Computed values

With DFT-r2SCAN, we obtain for Mn₅Ge (Cmmm, orthorhombic) (remark: the magnetic order is undecided) a net magnetization of 0.40 μ_B/atom.
With DFT-r2SCAN, we obtain for La₂AlWN₅ (Ima2, orthorhombic) a net magnetization of 0.00 μ_B/atom.
With r²SCAN+rVV10, we obtain for NiAlAsSe (P4/nmm, tetragonal) a net magnetization of 0.00 μ_B/atom.
With DFT-PBEsol, we obtain for Pt₄Ge (I4/mmm, tetragonal) a net magnetization of 0.00 μ_B/atom.
With DFT-r2SCAN, we obtain for Ti2RuO (C2/m) a net magnetization of 0.00 μ_B/atom.
With DFT-r2SCAN, we obtain for ZrGaSi₂ (Pmma, orthorhombic) a net magnetization of 0.00 μ_B/atom.
With r²SCAN+rVV10, we obtain for CoC (P63/mmc) a net magnetization of 0.54 μ_B/atom.
Calculations on NaLiMg₃S₄ (P3m1, trigonal) with r²SCAN+rVV10 yield a net magnetization of 0.00 μ_B/atom.
Calculations on Cu₂PtSi (P2₁/m, monoclinic) with DFT-r2SCAN yield a net magnetization of 0.00 μ_B/atom.
Calculations on Sc₃Co₃GaGe₂ (P-62m, hexagonal) with DFT-r2SCAN yield a net magnetization of 0.00 μ_B/atom.
Calculations on MgNi4S5 (C2221) with r²SCAN+rVV10 yield a net magnetization of 0.00 μ_B/atom.
Calculations on Mg2GaSbN4 (Pmn21) with DFT-r2SCAN yield a net magnetization of 0.00 μ_B/atom.